Calculated properties

CdGeSn4S3Se3 [P2/m] | PET-OMat-S (machine-learned potential) | formation energy: -0.4 eV per atom
Li2PNbS6 [R3] | GGA-PBEsol (remark: doubtful: it includes the strain energy of another functional's geometry) | formation energy: -0.6 eV per atom
SnSi4C5 [Imm2] | PET-OMAD-S (machine-learned potential) | formation energy: 0.0 eV per atom
Al4 C4 Ti1 V7 [No. 6] | GGA-PBEsol | formation energy: -0.6 eV per atom
Ga1 O3 Sc1 [No. 62] | GGA-PBEsol | formation energy: -2.8 eV per atom
Ge2 Ir1 Ni1 [No. 11] | GGA-PBE (remark: doubtful: it includes the strain energy of another functional's geometry) | formation energy: -0.3 eV per atom
CsCl-type KCl | MS2 (remark: doubtful: it includes the strain energy of another functional's geometry) | formation energy: -2.0 eV per atom; vs measured: KCl (Fm-3m): formation enthalpy -436.5 kJ/mol (298 K)
ordered Al0.5Ga0.5P [No. 8] | GGA-PBEsol | formation energy: -0.5 eV per atom